compound; space group; system; method; remark; result
Ag in fcc Ir at the Σ = 11 symmetric tilt boundary, GB plane (113), rotation axis [11̄0]; -; area per solute atom of 0.86 nm²; DFT-PBEsol; only its sign in r2SCAN was checked against measurements; solute-induced change in the work of separation per solute atom in the Rice-Wang model, solute staying where cleavage leaves it (negative = embrittling) -1.37 eV
CuAu-ordered GaAlAs2; P-4m2; B on Al's site, an ordered alloy; DFT-HSE06; -; sole stable charge state 0.00 e
aqueous Zr(OH)₂F-OZr(OH)₃ + HF reaction (Zr–O cleavage, ZrO₂ cluster model); -; 3 further explicit waters, etchant at 1 mol/L, a second alternative to the lowest path found, a path on which the metal first binds the new group; LC-ωPBE-D3(BJ)/SMD//B3LYP-D4; "this method missed its lab check; the metal has fewer neighbors than in many solids, so may react far more easily than its film; the metal may hold too few waters; ωB97M-V's barriers on metals are below measured ones; forms with a further bridge, which can be much lower, were left out"; free energy of activation ΔG_act (25 °C, max. rise from reactants or any prior minimum) 49.6 kJ mol⁻¹
fcc Cu Σ3(112)[11̄0] symmetrical tilt grain boundary with P solute; -; one Cu atom replaced by solute per 0.63 nm² of GB, 2.5 Å from the boundary plane; DFT-r2SCAN; this method missed its lab check; energy of the segregated solute minus that of the solute on a substitutional site in bulk Cu -0.18 eV
Co native oxide surface model: wurtzite CoO(0001), 5.7 OH/nm², all bridging; -; "reaction Ru(EtCp)2 → C14H17Ru* + H* (by C-H scission, and then H2O leaves to the gas; Ru(EtCp)2 = bis(ethylcyclopentadienyl)ruthenium) at a full inhibitor layer of acetylacetone (enol) (bound by Hacac + OH* → C5H7O2* + H2O; 2.8 per nm²), less one molecule per cell,, 1.40 nm² slab cell, gas phase at 10 Pa"; transition-state theory on r2SCAN+rVV10; "not checked against measurements; an unconfirmed saddle; with estimated vibrations"; "log10 of the net turnover frequency in s⁻¹ at 150 °C, neglecting competing reactions -10.3; log10 of the net turnover frequency in s⁻¹ at 250 °C, neglecting competing reactions -7.7; log10 of the net turnover frequency in s⁻¹ at 350 °C, neglecting competing reactions -6.0"
the gas-phase oxidative addition Rh(acac)(cod) + Si2H6 → Rh(SiH3)2(acac)(cod); -; acac: acetylacetonate, cod: 1,5-cyclooctadiene; ωB97X-D3(BJ); -; "silicon–silicon distance for the ruptured bond in the reaction product 2.94 Å; MBO(Si···Si) in the product, broken bond 0.15; Rh-Si distance (shorter new bond in the product) 2.30 Å; Rh-Si Mayer bond order (shorter new bond in the product) 0.89; Rh-Si distance (longer new bond in the product) 2.33 Å; Rh-Si Mayer bond order (longer new bond in the product) 0.90"
substitutional F at the Si site 5.1 Å below the Si/Ti-terminated Ti₅Si₃(0001) surface; -; structural relaxation displaces fluorine from the site; RPBE on rescaled rev-vdW-DF2 geometries; "the same calculation in rev-vdW-DF2 missed its lab check on pure metals; run without spin, though it may be magnetic"; substitutional formation energy E_f (μ_F from gaseous HF minus 1/2 H₂, μ_Si from bulk solid Si) 2.63 eV
C₂H₂ adsorbate on the Ni/Si-terminated NiSi(111) slab with a pre-existing Si adlayer of 13.0 atoms nm⁻²; -; surface cell area 1.16 nm²; optB88-vdW//rev-vdW-DF2; the same calculation in rev-vdW-DF2 missed its lab check on clean surfaces; "adsorption energy E_ads (negative = bound) -2.52 eV; ΔE_ads relative to the clean surface (positive = weaker adsorption) 0.20 eV"
SrTiO₃/SrHfO₃ superlattice (perovskite structure, (110) orientation); -; (m, n) = (1, 1) cation planes, stress σ = 0, SG P21, a_pc ≤ b_pc; DFT (LDA); "not checked against measurements; omits the quantum motion that keeps real SrTiO3 non-polar"; "polar displacement parallel to a averaged over titanium sites 0.000 Å; mean Ti polar displacement along the b axis 0.000 Å; average Ti polar off-centering along c 0.173 Å"
α-cristobalite SiO₂(101) with OSiMe3 and OH coverages of 2.4 and 2.4 nm⁻²; -; "C atom (bonded to 3 H and Al; one of 2 alike) of intact adsorbed AlMe2Cl, adsorbate coverage of 0.61 per nm²"; PBEsol ΔSCF on r2SCAN+rVV10 geometries; "not checked against measurements; one of several forms of this termination"; chemical shift of the carbon 1s binding energy relative to carbon bound to 3 H and Al in vapour-phase dimethylaluminium chloride -1.90 eV
TiAl3-type Ga₃Hf; -; -; TASK; not checked against measurements; "Sharvin conductance per unit area through the (001) plane 0.467 ×10¹⁵ S/m²; Sharvin conductance per unit area through the (100) plane 0.527 ×10¹⁵ S/m²; Sharvin conductance per unit area through the (110) plane 0.483 ×10¹⁵ S/m²; Sharvin conductance per unit area through the (101) plane 0.526 ×10¹⁵ S/m²; Sharvin conductance per unit area through the (111) plane 0.486 ×10¹⁵ S/m²; orientation-averaged ballistic conductance per unit area 0.501 ×10¹⁵ S/m²"
AB-type thermal ALD of TiAl (A = TiCl₄, B = AlH(CH₃)₂) on the Al-terminated γ-TiAl(110) surface; -; doses: 10 Pa for 2 s then 100 Pa for 10 s, with 5 s purges; a mean-field microkinetic model on rev-vdW-DF2 (worse than guessing on published processes); "this model missed its lab check; some by-products' volatility is assumed; saturation is unsure, as dense layers rebuild the surface; growth, off the film's composition, with solid TiC favoured; the amount may depend on the film's assumed reach; the co-reactant alone keeps depositing its own metal"; "net number of Al atoms deposited per unit area per cycle at 300 °C 31 atoms/nm²; net number of Ti atoms deposited per unit area per cycle at 300 °C 9.8 atoms/nm²"
indium zinc oxide (amorphous, 1 In per 2 Zn); -; "Zn atom (bonded to 3 O; 3.94 Å from the defect) at an O vacancy (charge +2; the missing O was bonded to 1 In and 3 Zn; nearest metals Zn at 2.0 Å, Zn at 2.2 Å, In at 2.4 Å, Zn at 2.7 Å and Zn at 3.3 Å)"; HSE06 on r2SCAN geometries; "such values missed their lab check; a learned potential made the glass; includes a lasting rearrangement of the glass"; zinc-67 quadrupolar coupling C_Q 49.3 MHz
Si3N4 on the polar faces of GaN; -; "Ga atom (bonded to 3 N at 1.90 to 1.93 Å; 1.9 Å from the defect's centre; 0.8 Å into the GaN from the interface at the Ga face (0001) of GaN) at an N vacancy (charge +1; 1.4 Å into the GaN from the interface at the Ga face (0001) of GaN) in a stack"; r2SCAN ΔSCF on HSE06 geometries; "atoms' shifts narrowly missed their lab check; one small model of the interface"; Ga 2p binding energy shift with respect to the same atom without the defect 0.62 eV
InGaZnO₄ in the amorphous state; -; "Ga atom (bonded to 4 O; 3.60 Å from the defect) at an O vacancy holding one H (charge +1; as H on metal; the missing O was bonded to 2 In and 1 Zn; nearest metals In at 2.0 Å, In at 2.2 Å, Zn at 2.6 Å, Ga at 3.4 Å and Ga at 3.6 Å)"; LAK on r2SCAN geometries; "such values missed their lab check; a learned potential made the glass; includes a lasting rearrangement of the glass; the sign means little, as η is near 1"; ⁷¹Ga quadrupolar coupling constant C_Q -15.0 MHz
gas-phase reaction Rh(CH2CHCH2)(CO)2 → Rh(CO)2 + CH2CHCH2; -; -; a collision-limit estimate on ωB97M-V//PBE0-D3(BJ) with Lindemann falloff; not checked against measurements; log10 of the upper-bound first-order rate constant (s⁻¹) at 300 °C under 100 Pa of N₂ -9.2
isolated Li⁰–Rh⁰ atom pair; -; lowest electronic state found, classical scattering, repulsive part of the potential, vs. center-of-mass energy; scalar-relativistic r2SCAN; not checked against measurements; "σ_MT(E = 100 eV) 1.86 Å²; σ_MT(E = 300 eV) 1.00 Å²; σ_MT(E = 1000 eV) 0.445 Å²; σ_MT(E = 3000 eV) 0.175 Å²"
In₂O₃ in the amorphous state; -; "In atom (with a share of the trapped electrons; neighbours O at 2.18, 2.19, 2.20 and 2.23 Å; nearest metal In at 2.86 Å; 1.82 Å from the defect) at an O vacancy (charge 0; the missing O was bonded to 3 In; nearest metals In at 1.8 Å, In at 1.8 Å, In at 2.5 Å, In at 3.4 Å and In at 3.7 Å)"; LAK on r2SCAN geometries; "such values missed their lab check, which had only other elements; a learned potential made the glass"; "¹¹⁵In NMR quadrupolar coupling parameter C_Q 143 MHz; asymmetry η_Q of the quadrupole coupling tensor 0.85"
InAs (F-43m) with Zn on 3.12% of the In sites (5.6×10²⁰ cm⁻³); -; periodic array of neutral dopants, at the undoped r2SCAN+rVV10 lattice, no spin-orbit coupling; HSE06 on r2SCAN geometries; this method missed its lab check; "optical band gap widening 0.376 eV; m*_h,opt 0.452 m0; bare plasma energy 1.30 eV"
Rh substituting for one Al atom in the top layer of Al/Ni-terminated NiAl(110); -; -; RPBE on rescaled rev-vdW-DF2 geometries; the same calculation in rev-vdW-DF2 missed its lab check on pure metals; "formation energy of substitutional Rh on the Al site (referenced to the elemental solids) 1.22 eV; E_seg (vs. equivalent site 4.2 Å deep, negative when this site is preferred) 0.16 eV"
GaN; -; (Si_Ga–V_N) defect complex, spin-polarized, total moment 1 μB at charge state +3 and 0 μB at charge state +2, not the lowest-energy structure but a metastable one at charge state +3; DD-r2SCAN; "one charge is never the lowest (negative U); the pair isn't bound at some charges"; "mass-weighted displacement ΔQ between charge states +3 and +2 2.98 amu^½ Å; largest shift in atomic position between the relaxed +3 and +2 charge states 0.24 Å"
cubic AsB; #216; under [111] uniaxial tensile stress; DFT-r2SCAN; -; "bond distance r_B–As (bond with the largest elongation, ε_tensile = 0%) 2.072 Å; bond distance r_B–As (bond with the largest elongation, ε_tensile = 1%) 2.089 Å; bond distance r_B–As (bond with the largest elongation, ε_tensile = 2.5%) 2.114 Å; bond distance r_B–As (bond with the largest elongation, ε_tensile = 5%) 2.161 Å; bond distance r_B–As (bond with the largest elongation, ε_tensile = 7.5%) 2.214 Å; bond distance r_B–As (bond with the largest elongation, ε_tensile = 10%) 2.274 Å"
2×1-reconstructed Si(100) slab with both atoms of every dimer singly Cl-terminated; -; "surface Si atom (bonded to 3 Si, and to C of the adsorbate; 1.9 Å below the adsorbate-free surface's top heavy atom) beside reacted AlMe3 (split into C2H6AlCl (with Cl from the slab, with no bond to the surface) and CH3 (on Si)), adsorbate coverage of 0.85 per nm²"; r2SCAN on r2SCAN+rVV10 geometries; other products may be lower; "Bader charge on Si in the ground state 0.86 e; Bader atomic charge q(Si) in the core-hole final state, hole charge counted -0.65 e"
cubic Al₃Sc; #221; freestanding nanowire (growth direction [110], diameter 1.16 nm), 36 atoms per unit cell, composition Al₂₇Sc₉; RPBE on rescaled r2SCAN geometries; this method missed its lab check on elements' work functions; WF 3.83 eV